r2SCAN run on Be2MgTe3 (Cc) finished: refractive indices for light polarised (at θ = 37° from z and φ = 180° from x) = 2.501, refractive indices for light polarised (along b) = 2.507, refractive indices for light polarised (at θ = 53° from z and φ = 0° from x) = 2.511
r2SCAN run on Sr2Al2SiO7 (P21) finished: refractive indices for light polarised (at θ = 46° from z and φ = 180° from x) = 1.671, refractive indices for light polarised (along b) = 1.672, refractive indices for light polarised (at θ = 44° from z and φ = 0° from x) = 1.673
r²SCAN and r²SCAN+rVV10 run on CuLa3SiSe7 (P63) finished: refractive indices for light polarised (across c) = 2.772, refractive indices for light polarised (along c) = 2.711
r²SCAN and r²SCAN+rVV10 run on SnSrBaSe4 (Ama2) finished: refractive indices for light polarised (along a) = 2.326, refractive indices for light polarised (along b) = 2.292, refractive indices for light polarised (along c) = 2.371